yttrium copper sulfide (YCuS2) in R-3m, #166; HSE; theoretical smallest direct gap: 3.63 eV; theoretical band gap including spin-orbit coupling: 2.90 eV
FeV3O8 in C2; r2SCAN+U; effective mass of holes at 8° to the bc-plane normal: 0.84 m0; hole mass along the b-axis: 0.99 m0; effective mass of holes at 8° to the c-axis: 3.8 m0